Calculated properties

LiSe2 [Pa-3]; HSE; DOS near E_F (about ±0.4 eV) 0.687 states/eV per atom
HfMnIrRh [F-43m]; r²SCAN; average volume per atom 16 Å3/atom
Zr12In2BiAs [Fm-3]; r²SCAN; average volume per atom 22 Å3/atom
Cu2In2Te3S [C2], +1.6% [001] uniaxial strain; r²SCAN; strain energy 0.844 meV per atom; σ (uniaxial, tension positive) 0.660 GPa